- Al2Te2Se in Cc: r2SCAN+rVV10 formation enthalpy -0.67 eV per atom
- YSnSi in Cmcm: r²SCAN formation enthalpy -0.60 eV per atom